First-principles data

Calculations on a Si dangling bond backed by two O and one Si near the SiO2/Si(110) interface (1.4 Å into the amorphous SiO2 from interface 1, total charge 0, reaction: Si• + NH3 → Si-NH2 + H) with r2SCAN + harmonic transition-state theory (remark: one path at one site in one model; the bonds that change differ from those named; the released atom ends up bonded, not free; only one step of a longer route, starting from an intermediate; only H's modes are counted; no tunnelling; not checked against measurements) yield a reverse H/D kinetic isotope effect at 125 °C of 1.7 and a reverse H/D kinetic isotope effect at 400 °C of 1.5.

With r2SCAN + harmonic transition-state theory, we obtain for a single O vacancy near where Al2O3 meets the As-terminated (001) face of In0.5Ga0.5As (1.8 Å into the amorphous Al2O3 from interface 1, the upper As-terminated (001) face of In0.5Ga0.5As against Al2O3, total charge +2, reaction: H in the O vacancy + H on a nearby anion → the vacancy + H2) (remark: one path at one site in one model; the H2 is bound to the site; only H's modes are counted, with one too many at the saddle; no tunnelling; not checked against measurements) a reverse H/D kinetic isotope effect at 125 °C of 1.3 and a reverse H/D kinetic isotope effect at 400 °C of 1.3.